Computed values

DFT-HSE06 predicts that TaBN in P-3m1 has a computed VBM–CBM gap of 0.00 eV. r2SCAN+rVV10 gives InSe in R-3m a mean atomic volume of 29.6 Å³ per atom. DFT-r2SCAN predicts that Fe$_4$CoGa$_4$ in I4/mmm has a mass per unit volume of 8.02 g cm⁻³, a decomposition energy ΔE$_d$ (compound minus competing phases) of 110 meV per atom, a cohesion energy of 3.90 eV per atom and a total DOS at the Fermi energy of 0.31 per eV per atom. Experiment gives GeAs (tetragonal high-pressure phase (distorted NaCl), quenched, I4mm) a density of 6.1 g/cm³ (X-ray density). DFT-r2SCAN predicts that GeAs in I4$_1$/a has a mass per unit volume of 4.85 g cm⁻³, a decomposition energy ΔE$_d$ (compound minus competing phases) of 149 meV per atom and a cohesion energy of 3.29 eV per atom.